First-principles data

| Compound | Space group | Method | Result |
|---|---|---|---|
| SmCo2C2 | I4/mmm | PBEsol, harmonic | PBEsol frequency of the lowest zone-center optical mode (imaginary given as negative) 100 1/cm; PBEsol wavenumber of the highest mode at q = 0 with no LO-TO correction 635 1/cm; PBEsol frequency of the softest cell-doubling mode (negative values denote imaginary modes) 43 1/cm; largest imaginary phonon frequency from PBEsol (shown as negative, 0 if none) 0 1/cm; maximum lattice vibrational frequency at the PBEsol level 635 1/cm; average phonon frequency (PBEsol) 335 1/cm |
| ThPo | Pm-3m | r2SCAN+rVV10 | density 12.05 g/cm3; ΔE vs. competing phases -84 meV atom⁻¹; E_coh per atom 5.33 eV per atom; electronic density of states at the Fermi level N(EF) 0.44 per eV per atom |
| Cr5O12 | R-3 | r2SCAN+U | calculated minimum direct band gap 1.94 eV |
| InGa3AsP3 | Amm2 | r2SCAN+rVV10 | conduction-band density of states effective mass 0.13 m_0; effective electron mass mn* in the direction of lowest mass 0.11 m_0; largest principal value of the conduction-band effective mass tensor 0.16 m_0; energy of the next band above the CBM at the same k-point, relative to the CBM 0.35 eV; hole DOS mass 0.50 m_0; mh* along the lightest direction 0.13 m_0 |
| YIr3BeGe | P-6m2 | a learned potential, which relaxed it where DFT didn't | MLIP equilibrium volume V0 15.65 Å³ per atom; formation energy after relaxation with a machine-learned potential only -0.673 eV per atom; energy above the convex hull after relaxation with a machine-learned potential alone 92 meV atom⁻¹ |
| AcBO3 | Pnma | r²SCAN | frequency of the lowest-lying optical mode 81 1/cm; lowest IR-active phonon frequency 144 1/cm; wavenumber span over which the real part of the dielectric function ε1 is negative, within 30 to 330 cm⁻¹ 87 1/cm |
| Sr2CdZn3P4 | Pm | r²SCAN | enthalpy of formation -0.80 eV per atom |
| Cd3PbO | Pm-3m | r2SCAN+rVV10 | density 9.17 g/cm3; ΔE vs. competing phases 309 meV atom⁻¹; E_coh per atom 2.20 eV per atom; electronic density of states at the Fermi level N(EF) 0.36 per eV per atom |